The reaction CoCp2 → Co(C5H5)* + C5H5* (CoCp2 = bis(cyclopentadienyl)cobalt) on Ru(0001) (clean surface) (1.01 nm² periodic slab model) was studied in optB88-vdW//r2SCAN+rVV10 (remark: not checked against measurements), where its reaction energy (from the separated reactants to the adsorbed products) equals -3.96 eV.